{"compound": "Mg2GdAg", "space_group": "I4/mmm", "system": "under an applied pressure of 3 GPa", "method": "GGA-PBEsol", "mean atomic volume [Å³ per atom]": 20.3}